crystal	case	method	remark	result
Zn–O bond scission in Zn(OH)(H<sub>2</sub>O)<sub>2</sub>–OZn(OH)(H<sub>2</sub>O)<sub>2</sub> by the HF<sub>2</sub>⁻ ion in water (cluster model of In-, Ga-, Zn- or Sn-based oxides like IGZO or ITO)	3 further explicit waters, etchant at 1 mol/L, an alternative to the lowest path found, a path on which the metal first binds the new group	LC-ωPBE-D3(BJ)/SMD//B3LYP-D4	this method missed its lab check; the metal has fewer neighbors than in many solids, so may react far more easily than its film; the metal may hold too few waters; ωB97M-V's barriers on metals are below measured ones; forms with a further bridge, which can be much lower, were left out	maximum Gibbs energy rise from the reactants or any minimum to a later transition state at 25 °C 44.1 kJ/mol
Sr/Ta co-substituted HfO<sub>2</sub> (monoclinic, P21/c) with cation fractions of 3.12% and 6.25%, respectively	stress-free, one quasi-random Hf29Ta2SrO64 cell	r2SCAN+rVV10	-	β 99.1 degrees; unit-cell volume per cation site 34.37 Å³